Computed values

Calculations on SrIn4P (space group Cmcm) with r2SCAN, from the optical spectrum yield a free-carrier plasma energy of 5.05 eV. Calculations on tetragonal LaAuSb2 (space group P4/nmm) (element: Au) with DFT (r2SCAN) yield a mean screening shift of the Au 4f7/2 core level of 0.19 eV. With r2SCAN with the coupling to phonons, we obtain for tetragonal ThBiSb (space group I4/mmm) an electronic specific heat coefficient γ calculated with r2SCAN of 2.56 mJ/(mol K²). With r2SCAN+rVV10, we obtain for monoclinic BiSbF6 (space group Pm) a cell volume per atom of 14.3 A^3/atom. Calculations on trigonal K2Pb2Ge2O7 (space group P-3) with hybrid DFT (HSE06) yield a calculated minimum direct band gap of 4.44 eV, a crystallographic density Dx of 5.31 g/cc and an energy relative to competing phases of -50 meV atom⁻¹. With DFT (r2SCAN), we obtain for rhombohedral NaNbWO6 (space group R3) a calculated band gap Eg of 2.80 eV. With DFT (r2SCAN), we obtain for Cs2OsWO8 (space group I-42m) a clamped-ion dielectric permittivity ε(∞) of 3.08, a lowest optical phonon frequency at Γ of -26 cm-1 and a maximum zone-center phonon frequency with LO-TO splitting of 1010 cm-1. Calculations on MgGeO3 (space group R-3c) with DFT (r2SCAN) yield a CBM effective mass of 0.40 m_0. Calculations on orthorhombic Nd2UO6 (space group Immm) with hybrid DFT (HSE06) (remark: 4f levels left out) yield a calculated band gap Eg of 3.14 eV. Calculations on inverse perovskite Sc3InN with DFT (r2SCAN) yield a r2SCAN electron-phonon resistivity at 300 K in the lowest-resistivity direction of 21.50 μΩ cm. With DFT (r2SCAN), we obtain for Ba3In2N4 (space group C2/c) a crystallographic density Dx of 6.39 g/cc, an energy relative to competing phases of 217 meV atom⁻¹ and an E_coh per atom of 3.79 eV per atom. Calculations on NaSc2CF2 (space group P-3m1) with DFT (r2SCAN) yield a calculated band gap Eg of 0.00 eV.